{"formula": "InAlP2 (P-4m2) with S on 3.12% of the P sites (6.8×10²⁰ cm⁻³)", "case": "ordered alloy, periodic array of neutral dopants, at the undoped r2SCAN lattice, no spin-orbit coupling", "xc": "HSE06 on r2SCAN geometries", "remark": "not checked against measurements", "band velocity renormalization v/v_undoped at the Fermi surface (corrected for Brillouin-zone folding)": 1.02, "Bloch spectral weight of the unfolded band at the Fermi level E_F [%]": 82, "contribution of sulfur orbitals to the band on the Fermi surface (FS) [%]": 4.4, "projected weight of the undoped band on the atom to be replaced, at the Fermi surface [%]": 1.2}
{"formula": "Si₃Ge (P-4m2) with a substitutional Tl concentration of 7.5×10²⁰/cm³ (2.08% of Si lattice sites)", "case": "ordered alloy host, neutral periodic dopants, site surrounded by 2 Si and 2 Ge, undoped r2SCAN lattice kept, Wyckoff site symmetry mm2, no SOC", "xc": "TASK on r2SCAN geometries", "remark": "not checked against measurements; another form is close in energy, and other methods may prefer it; the mass is rough, as the band is strongly mixed", "band velocity renormalization v/v_undoped at the Fermi surface (corrected for Brillouin-zone folding)": 0.94}